{"formula": "(NH2 + H)/Si(100)-(2×1) with one pair on every dimer and all pairs oriented alike along the row", "case": "band of the rock of NH2 bonded to Si (4 modes per cell) at the reacting site before the step N-H* + MoO2Cl2 → N-MoO2Cl* + HCl, 1.2 nm² cell", "xc": "r²SCAN+rVV10", "remark": "not checked against measurements; this method's intensities are noisy on Si and Ge, and weak ones by twofold or more", "IR intensity per cell with the field normal to the surface [km/mol]": 1.7}
{"formula": "(0001) surface of β-Si3N4 bearing 6.0 NH2 and 6.0 NH per square nanometer", "case": "band of the symmetric N-H stretch of weakly hydrogen-bonded NH2 bonded to Si (2 modes per cell) at the reacting site before the step N-H* + SiMe3Cl → N-SiMe3* + HCl, 1.5 nm² cell", "xc": "rev-vdW-DF2", "remark": "not checked against measurements", "IR intensity per cell with the field normal to the surface [km/mol]": 0.0}